DFT results

Compound & Space group & Method & Remark & Result \\
\hline
GaTaO4 & C2/m & DFT-PBEsol & - & shear modulus (Hill average) 66.47 GPa; Young's modulus (Hill average) 178.5 GPa; highest zone-centre vibration of the computed cell 921.6 cm⁻¹; Poisson's ratio (Hill average) 0.342; longitudinal speed of sound in a polycrystal 6.299 km/s; transverse speed of sound in a polycrystal 3.084 km/s \\
SrLuCuS3 & Cmcm & PET-OMAD-S (machine-learned potential) & - & shear modulus (Hill average) 21.94 GPa; Young's modulus (Hill average) 58.30 GPa; Poisson's ratio (Hill average) 0.329; longitudinal speed of sound in a polycrystal 3.875 km/s; transverse speed of sound in a polycrystal 1.956 km/s; elastic Debye temperature 239.0 K \\
Ti5WC3 & P3m1 & DFT-PBEsol & - & shear modulus (Hill average) 75.85 GPa; Young's modulus (Hill average) 197.8 GPa; elastic constant C11 375.5 GPa; elastic constant C12 97.64 GPa; elastic constant C13 64.38 GPa; elastic constant C33 319.8 GPa \\
Si6C3Sn2Ge & Fmm2 & SG4 & - & shear modulus (Hill average) 54.64 GPa; Young's modulus (Hill average) 140.1 GPa; Poisson's ratio (Hill average) 0.282; longitudinal speed of sound in a polycrystal 6.658 km/s; transverse speed of sound in a polycrystal 3.670 km/s; elastic Debye temperature 468.5 K \\
MgCdO2 & R3m & SOGGA & - & shear modulus (Hill average) 27.26 GPa; Young's modulus (Hill average) 75.48 GPa; elastic constant C11 148.5 GPa; elastic constant C12 79.95 GPa; elastic constant C13 82.10 GPa \\
BeCu2SnSe2S2 & C2 & SevenNet-0 (machine-learned potential) & - & shear modulus (Hill average) 22.58 GPa; Young's modulus (Hill average) 60.86 GPa; highest zone-centre vibration of the computed cell 495.6 cm⁻¹; energy of mixing from BeCu2SnSe4 and BeCu2SnS4 in the I-4 structure 9.150 meV/atom; Poisson's ratio (Hill average) 0.348; longitudinal speed of sound in a polycrystal 4.454 km/s \\
Ir2CoAl3 & P-3m1 & SevenNet-l3i5 (machine-learned potential) & - & shear modulus (Hill average) 61.20 GPa; Young's modulus (Hill average) 168.7 GPa; elastic constant C11 324.6 GPa; elastic constant C12 183.0 GPa; elastic constant C13 173.8 GPa; elastic constant C33 373.1 GPa \\
Mo2W5 & R-3m & EAM (force field) & - & shear modulus (Hill average) 147.5 GPa; Young's modulus (Hill average) 379.1 GPa; elastic constant C11 488.7 GPa; elastic constant C12 195.0 GPa; elastic constant C13 197.0 GPa; elastic constant C33 489.2 GPa \\
AgAuI2 & P6_3/mmc & PET-OMAD-S (machine-learned potential) & - & shear modulus (Hill average) 4.37 GPa; Young's modulus (Hill average) 12.42 GPa; elastic constant C11 24.19 GPa; elastic constant C12 16.75 GPa; elastic constant C13 27.79 GPa; elastic constant C33 103.7 GPa \\
KNaLiP & R3m & DFT-PBEsol & - & shear modulus (Hill average) 11.86 GPa; Young's modulus (Hill average) 29.18 GPa; elastic constant C11 52.58 GPa; elastic constant C12 12.01 GPa; elastic constant C13 5.99 GPa; elastic constant C33 23.19 GPa \\
Cs2WO2S2 & C2/c & DFT-PBEsol & - & shear modulus (Hill average) 5.62 GPa; Young's modulus (Hill average) 14.80 GPa; highest zone-centre vibration of the computed cell 886.6 cm⁻¹; Poisson's ratio (Hill average) 0.316; longitudinal speed of sound in a polycrystal 2.142 km/s; transverse speed of sound in a polycrystal 1.110 km/s \\
Lu2AuO2 & I4/mmm & MACE-MPA-0 (machine-learned potential) & doubtful: it relaxed to a cell whose proportions differ from the given one's by over 8% & shear modulus (Hill average) 23.47 GPa; Young's modulus (Hill average) 63.25 GPa; elastic constant C11 133.3 GPa; elastic constant C12 54.67 GPa; elastic constant C13 40.77 GPa; elastic constant C33 95.31 GPa \\
Te4O4SeS3 & Cm & MACE-MPA-0+D3(BJ) (machine-learned potential) & - & shear modulus (Hill average) 15.85 GPa; Young's modulus (Hill average) 40.71 GPa; highest zone-centre vibration of the computed cell 546.3 cm⁻¹; energy of mixing from TeOSe and TeOS in the P21/m structure -4.257 meV/atom; Poisson's ratio (Hill average) 0.285 \\
GeSi3 & Cmcm & DFT (r2SCAN) & - & shear modulus (Hill average) 66.34 GPa; Young's modulus (Hill average) 160.1 GPa; Poisson's ratio (Hill average) 0.207; Vickers hardness (empirical estimate) 10.02 GPa; longitudinal speed of sound in a polycrystal 7.551 km/s \\
Si6CSn4Ge & P1 & PET-OMAD-S (machine-learned potential) & - & shear modulus (Hill average) 36.65 GPa; Young's modulus (Hill average) 94.45 GPa; highest zone-centre vibration of the computed cell 630.8 cm⁻¹; energy of mixing from Si6CGe5 and Si6CSn5 in the C2 structure 17.89 meV/atom; Poisson's ratio (Hill average) 0.288; longitudinal speed of sound in a polycrystal 5.205 km/s \\
LaScV2O8 & I-4m2 & DFT-PBEsol & - & shear modulus (Hill average) 41.97 GPa; Young's modulus (Hill average) 113.5 GPa; highest zone-centre vibration of the computed cell 915.2 cm⁻¹; energy of mixing from LaVO4 and ScVO4 in the I41/amd structure 60.48 meV/atom; Poisson's ratio (Hill average) 0.352; longitudinal speed of sound in a polycrystal 6.535 km/s \\
In3AlAsSb3 & R3m & DFT-PBEsol & - & shear modulus (Hill average) 23.17 GPa; Young's modulus (Hill average) 59.84 GPa; elastic constant C11 82.50 GPa; elastic constant C12 32.63 GPa; elastic constant C13 27.48 GPa; elastic constant C33 89.55 GPa \\
Co3NiFe4 & Im-3m & MACE-MPA-0 (machine-learned potential) & - & shear modulus (Hill average) 88.10 GPa; Young's modulus (Hill average) 230.3 GPa; elastic constant C11 257.0 GPa; elastic constant C12 170.1 GPa; elastic constant C44 140.9 GPa; Poisson's ratio (Hill average) 0.307 \\
TiV3O6 & R3 & DFT-PBEsol & doubtful & shear modulus (Hill average) 91.41 GPa; Young's modulus (Hill average) 243.7 GPa; elastic constant C11 334.7 GPa; elastic constant C12 176.2 GPa; elastic constant C13 198.6 GPa; elastic constant C33 386.7 GPa \\
Al6NP5 & Pmm2 & GFN1-xTB (tight binding) & - & shear modulus (Hill average) 37.17 GPa; Young's modulus (Hill average) 95.00 GPa; Poisson's ratio (Hill average) 0.278; Vickers hardness (empirical estimate) 5.612 GPa; longitudinal speed of sound in a polycrystal 7.250 km/s; transverse speed of sound in a polycrystal 4.020 km/s \\
InGa2AlAs4 & I-4 & DFT-PBEsol & - & shear modulus (Hill average) 37.09 GPa; Young's modulus (Hill average) 93.80 GPa; elastic constant C11 100.7 GPa; elastic constant C12 49.55 GPa; elastic constant C13 49.49 GPa \\
EuRhGa & P4/nmm & MACE-MPA-0 (machine-learned potential) & - & shear modulus (Hill average) 26.76 GPa; Young's modulus (Hill average) 68.47 GPa; elastic constant C11 101.4 GPa; elastic constant C12 39.72 GPa; elastic constant C13 31.40 GPa; elastic constant C33 68.69 GPa \\
Cs2SrSn2Se3S & Cm & PET-MAD-S 1.6 (machine-learned potential) & - & shear modulus (Hill average) 9.68 GPa; Young's modulus (Hill average) 25.16 GPa; highest zone-centre vibration of the computed cell 235.9 cm⁻¹; energy of mixing from Cs2SrSn2Se4 and Cs2SrSn2S4 in the C2/m structure 3.567 meV/atom; Poisson's ratio (Hill average) 0.300; longitudinal speed of sound in a polycrystal 2.724 km/s \\
BaSr2CoSi2O8 & P-3m1 & rigid-ion Morse (force field) & - & shear modulus (Hill average) 46.13 GPa; Young's modulus (Hill average) 117.9 GPa; elastic constant C11 151.5 GPa; elastic constant C12 64.97 GPa; elastic constant C13 36.04 GPa; elastic constant C33 221.7 GPa \\